Computed values

At the DFT (PBEsol) level, Co substituting for Fe in FeGa3 (P42/mnm) (1 in 8) (remark: doubtful: the moment doesn't fit the electron count, so bands are partly filled on this k-mesh) shows a net spin moment of the cell of 0.852 μB and a largest spin moment on one atom of 0.344 μB.
At the r²SCAN+D3(BJ)-ATM level, a neutral native I interstitial in CuSrO6I (P312) (27 atoms/cell) shows a net spin moment of the cell of 3 μB and a largest spin moment on one atom of 0.682 μB.